the gas-phase oxidative addition Mo(CH2CHCH2)Cp(CO) + Si2H6 → Mo(CH2CHCH2)(SiH3)2Cp(CO) was studied in ωB97X-D3(BJ), where its entropy of the singlet transition state for step 2 of 2 relative to the separated reactants at 298 K and 1 bar equals -201.8 J/(mol K) and its zero-point correction to the barrier measured from the separated reactants for step 2 of 2 on the singlet pathway equals 15.4 kJ mol⁻¹.